Computed values

| Compound | System | Theory | Remark | Mean bond distance of the stretching bonds [Å] |
|---|---|---|---|---|
| low-cristobalite SiO₂(101) (single-silanol coverage: 4.9 nm⁻²) | band of the Ru-C stretch of CH bonded to two C and Ru (mixed with the skeletal bend at C bonded to three C and Ru; skeletal bend at Ru bonded to five C and two O; one mode per cell) at the reacting site after the step O-H* + Ru(EtCp)(dmpd) → O-Ru(dmpd)* + EtCpH (dmpd = 2,4-dimethylpentadienyl), 1.6 nm² supercell | GGA-PBEsol | the product may have lower forms | 2.130 |